Simulation summary

PtIr2Au3 [P4mm]
functional: DFT-r2SCAN
near-Fermi-level density of states (DOS, window half-width ≈ 0.4 eV): 0.613 states/eV per atom